Simulation summary

AlInBeTe3Se [P1, #1]
functional: hybrid DFT (HSE06)
remark: doubtful: it includes the strain energy of another functional's geometry
mixing energy relative to BeInAlSe4 and BeInAlTe4 in the I-4 structure: 10.34 meV/atom

AlInBeTeSe3 [P1, #1]
functional: hybrid DFT (HSE06)
remark: doubtful: it includes the strain energy of another functional's geometry
mixing energy relative to BeInAlSe4 and BeInAlTe4 in the I-4 structure: 11.44 meV/atom